Calculated properties

We ran N12 on the (0 0 1) face of orthorhombic Ge2NiSr (space group Cmcm) (8.3 Å thick film) and found that its D(E) averaged from about 0.2 eV below to about 0.2 eV above E_F is 0.669 states/eV per atom.

When the (1 1 0) face of cubic IrMnSnTi (space group F-43m) (8.7 Å thick film) is calculated with HSE06 (remark: doubtful), the theoretical energy band gap is 0.00 eV.